Simulation summary

tetragonal AcFrF4 (#123) | r2SCAN shifted to the HSE06 gap | zero-frequency electronic refractive index 1.54 | high-frequency relative permittivity 2.39 | refractive index at 589 nm 1.55 | zero-frequency electronic birefringence Δn(0) 0.014 | birefringence at 589 nm 0.014 | νd 86
hexagonal AuYO2 (#194) | r2SCAN shifted to the HSE06 gap | zero-frequency electronic refractive index 2.24 | high-frequency relative permittivity 5.02 | refractive index at 589 nm 2.35 | zero-frequency electronic birefringence Δn(0) 0.125 | birefringence at 589 nm 0.188 | νd 14
orthorhombic CrRb2F5 (#62) | r2SCAN+U shifted to the HSE06 gap | zero-frequency electronic refractive index 1.49 | high-frequency relative permittivity 2.23 | refractive index at 589 nm 1.50 | zero-frequency electronic birefringence Δn(0) 0.003 | birefringence at 589 nm 0.003 | νd 81
Na3GaF6 (R-3) | r2SCAN shifted to the HSE06 gap | zero-frequency electronic refractive index 1.36 | high-frequency relative permittivity 1.85 | refractive index at 589 nm 1.37 | zero-frequency electronic birefringence Δn(0) 0.003 | birefringence at 589 nm 0.003 | νd 100
monoclinic CuBi2Cs4Cl12 (#12) | r2SCAN+rVV10 shifted to the HSE06 gap | zero-frequency electronic refractive index 1.97 | high-frequency relative permittivity 3.86 | refractive index at 589 nm 2.27 | zero-frequency electronic birefringence Δn(0) 0.181 | birefringence at 589 nm 1.006 | direct optical absorption onset E_onset at 1 μm⁻¹ 1.96 eV
monoclinic UCuK2Cl8 (#10) | r2SCAN+U shifted to the HSE06 gap | zero-frequency electronic refractive index 2.05 | high-frequency relative permittivity 4.22 | refractive index at 589 nm 1.48 | zero-frequency electronic birefringence Δn(0) 0.960 | birefringence at 589 nm 0.963 | direct optical absorption onset E_onset at 1 μm⁻¹ 1.19 eV
tetragonal TaK2CsO4 (#121) | r2SCAN shifted to the HSE06 gap | zero-frequency electronic refractive index 1.67 | high-frequency relative permittivity 2.79 | refractive index at 589 nm 1.69 | zero-frequency electronic birefringence Δn(0) 0.005 | birefringence at 589 nm 0.005 | νd 46
orthorhombic PdCdRbF6 (#74) | r2SCAN shifted to the HSE06 gap | zero-frequency electronic refractive index 1.65 | high-frequency relative permittivity 2.73 | refractive index at 589 nm 1.71 | zero-frequency electronic birefringence Δn(0) 0.037 | birefringence at 589 nm 0.109 | νd 12
trigonal LuNaTe2 (#164) | r2SCAN shifted to the HSE06 gap + spin-orbit coupling | zero-frequency electronic refractive index 2.61 | high-frequency relative permittivity 6.81 | refractive index at 589 nm 2.93 | zero-frequency electronic birefringence Δn(0) 0.168 | birefringence at 589 nm 0.315 | direct optical absorption onset E_onset at 1 μm⁻¹ 2.66 eV
La2GeRuO8 (C2) | r2SCAN shifted to the HSE06 gap | zero-frequency electronic refractive index 2.26 | high-frequency relative permittivity 5.09 | refractive index at 589 nm 2.53 | zero-frequency electronic birefringence Δn(0) 0.169 | birefringence at 589 nm 0.392 | direct optical absorption onset E_onset at 1 μm⁻¹ 2.09 eV
smithite (AgAsS2) | r2SCAN shifted to the HSE06 gap | zero-frequency electronic refractive index 2.86 | high-frequency relative permittivity 8.20 | refractive index at 589 nm 3.20 | zero-frequency electronic birefringence Δn(0) 0.186 | birefringence at 589 nm 0.223 | direct optical absorption onset E_onset at 1 μm⁻¹ 2.52 eV [experiment: refractive index = 3.27 (smithite, at 589 nm, single value for biaxial crystal), size of the birefringence = 0.45 (smithite, at 589 nm)]
orthorhombic NpAgSr2S5 (#36) | r2SCAN shifted to the HSE06 gap | zero-frequency electronic refractive index 2.93 | high-frequency relative permittivity 8.58 | refractive index at 589 nm 2.45 | zero-frequency electronic birefringence Δn(0) 0.503 | birefringence at 589 nm 0.454 | direct optical absorption onset E_onset at 1 μm⁻¹ 0.97 eV
monoclinic La2SrTeO7 (#14) | r2SCAN shifted to the HSE06 gap | zero-frequency electronic refractive index 1.95 | high-frequency relative permittivity 3.80 | refractive index at 589 nm 1.98 | zero-frequency electronic birefringence Δn(0) 0.013 | birefringence at 589 nm 0.014 | νd 43
monoclinic Mo2OF8 (#12) | r2SCAN+U+rVV10 shifted to the HSE06 gap | zero-frequency electronic refractive index 2.19 | high-frequency relative permittivity 4.78 | zero-frequency electronic birefringence Δn(0) 1.246 | birefringence at 589 nm 0.287 | direct optical absorption onset E_onset at 1 μm⁻¹ 1.75 eV | calculated absorption edge offset above Eg 0.11 eV
MnAsO4 (Cmmm) | r2SCAN+U shifted to the HSE06 gap | zero-frequency electronic refractive index 2.09 | high-frequency relative permittivity 4.38 | refractive index at 589 nm 2.15 | zero-frequency electronic birefringence Δn(0) 0.284 | birefringence at 589 nm 0.298 | νd 23
orthorhombic silver copper sulfide (#63) | r2SCAN shifted to the HSE06 gap | zero-frequency electronic refractive index 2.97 | high-frequency relative permittivity 8.85 | refractive index at 589 nm 3.24 | zero-frequency electronic birefringence Δn(0) 0.289 | birefringence at 589 nm 0.708 | direct optical absorption onset E_onset at 1 μm⁻¹ 1.31 eV
CuSeO4·H2O (P-1) | r2SCAN shifted to the HSE06 gap | zero-frequency electronic refractive index 1.73 | high-frequency relative permittivity 2.98 | refractive index at 589 nm 1.75 | zero-frequency electronic birefringence Δn(0) 0.107 | birefringence at 589 nm 0.117 | νd 41 [experiment: refractive index = 1.752 (at 589 nm, greatest principal value)]
triclinic Co2F5 (#2) | r2SCAN+U shifted to the HSE06 gap | zero-frequency electronic refractive index 1.71 | high-frequency relative permittivity 2.92 | refractive index at 589 nm 1.79 | zero-frequency electronic birefringence Δn(0) 0.096 | birefringence at 589 nm 0.124 | direct optical absorption onset E_onset at 1 μm⁻¹ 3.01 eV
tetragonal V2UO6 (#136) | r2SCAN+U shifted to the HSE06 gap | zero-frequency electronic refractive index 2.56 | high-frequency relative permittivity 6.58 | refractive index at 589 nm 2.89 | zero-frequency electronic birefringence Δn(0) 0.098 | birefringence at 589 nm 0.448 | direct optical absorption onset E_onset at 1 μm⁻¹ 1.89 eV
rhombohedral Li3TeSe3Cl (#160) | r2SCAN+rVV10 shifted to the HSE06 gap | zero-frequency electronic refractive index 2.19 | high-frequency relative permittivity 4.80 | refractive index at 589 nm 2.35 | zero-frequency electronic birefringence Δn(0) 0.302 | birefringence at 589 nm 0.414 | νd 8.1
cubic Li2NaSb (#225) | r2SCAN shifted to the HSE06 gap | zero-frequency electronic refractive index 2.85 | high-frequency relative permittivity 8.15 | refractive index at 589 nm 3.32 | direct optical absorption onset E_onset at 1 μm⁻¹ 2.45 eV | calculated absorption edge offset above Eg 1.23 eV | direct optical absorption onset E_onset at 10 μm⁻¹ 2.95 eV
monoclinic NaKSb2O4 (#5) | r2SCAN shifted to the HSE06 gap | zero-frequency electronic refractive index 1.91 | high-frequency relative permittivity 3.66 | refractive index at 589 nm 1.98 | zero-frequency electronic birefringence Δn(0) 0.154 | birefringence at 589 nm 0.171 | νd 17
triclinic SnFe2TlCl8 (#1) | r2SCAN+U+rVV10 shifted to the HSE06 gap | zero-frequency electronic refractive index 1.92 | high-frequency relative permittivity 3.70 | refractive index at 589 nm 2.01 | zero-frequency electronic birefringence Δn(0) 0.051 | birefringence at 589 nm 0.069 | direct optical absorption onset E_onset at 1 μm⁻¹ 2.74 eV
CeNI (P4/nmm) | r2SCAN shifted to the HSE06 gap + spin-orbit coupling | zero-frequency electronic refractive index 2.74 | high-frequency relative permittivity 7.51 | refractive index at 589 nm 3.41 | zero-frequency electronic birefringence Δn(0) 0.233 | birefringence at 589 nm 0.452 | direct optical absorption onset E_onset at 1 μm⁻¹ 1.96 eV